A S monovacancy (V_S) in IrPS (space group No. 198) was studied in r2SCAN with HSE06 band edges, where its charge-state transition level (2+/1+) referenced to the VBM equals 0.81 eV, its charge-state transition level (2+/1+) under the CBM equals 1.90 eV, its charge-state transition level (1+/0) referenced to the VBM equals 0.96 eV, its charge-state transition level (1+/0) under the CBM equals 1.75 eV, its charge-state transition level (0/1-) referenced to the VBM equals 2.09 eV and its charge-state transition level (0/1-) under the CBM equals 0.62 eV.

A H interstitial (H_i) in arsenopyrite-type RhSb2 was studied in r2SCAN with HSE06 band edges, where its charge-state transition level (1+/0) referenced to the VBM equals 0.11 eV and its charge-state transition level (1+/0) under the CBM equals 0.01 eV.

As on Si's site next to C on O's site in alpha-quartz SiO2 (space group P3221) was studied in r2SCAN (remark: As_Si–C_O(+1) can rearrange into a lower defect; As_Si–C_O can rearrange into a lower defect; the host may rearrange around As_Si–C_O(+2)), where its charge-state transition level (2+/1+) referenced to the VBM equals 0.28 eV.

Within HSE06, F on O's site in α-SnO (space group P4/nmm) (remark: further charges may be stable) is found to have a charge-state transition level (1+/0) referenced to the VBM of 0.30 eV and a charge-state transition level (1+/0) under the CBM of 0.01 eV.